According to optB88-vdW//rev-vdW-DF2, HCOOH(ads) → COOH(ads) + H(ads) on Rh(111) at a CH2CHCH2 precoverage of 3.0 nm⁻² (1.01 nm² cell) (remark: the same calculation in rev-vdW-DF2 missed its lab check on clean surfaces' barriers) has an activation barrier from the adsorbed reactant of 0.40 eV.

According to r2SCAN+rVV10//rev-vdW-DF2, the elementary step NH3* → NH2* + H* on Ru(10-15) precovered with 1.8 cyclopentadienyl groups per nm² (1.69 nm² cell) (remark: the same calculation in rev-vdW-DF2 missed its lab check on clean surfaces' barriers) has an activation barrier from the adsorbed reactant of 0.86 eV and a reverse activation barrier from the separately adsorbed products of 1.66 eV.